At the PET-MAD-S 1.6 (machine-learned potential) level, orthorhombic AsGaPTl (Pmm2) (uniaxially strained by +2% along [001]) shows an elastic strain energy of 1.885 meV/atom and a uniaxial stress (+ tensile, − compressive) of 1.230 GPa.
At the PBEsol level, hexagonal scandium vanadium aluminum carbide (ScVAlC) (P-6m2) (uniaxially strained by -3% along [11-20]) shows a computed energy band gap of 0.00 eV.